First-principles data

With DFT-r2SCAN, we obtain for BaSrTe2O8 (P-3m1) a density of 4.094 g/cm³, a mean distance to the nearest neighbour of 1.955 Å, a lattice constant a of 5.985 Å, a lattice constant c of 7.952 Å and a mean distance from the Te site to its 4 nearest neighbours of 1.818 Å.

With DFT-r2SCAN, we obtain for tetragonal Sc$_{2}$PdAu (P4/mmm) a density of 8.725 g/cm³, a mean distance to the nearest neighbour of 2.892 Å and a mean distance from the Au site to its 14 nearest neighbours of 3.120 Å.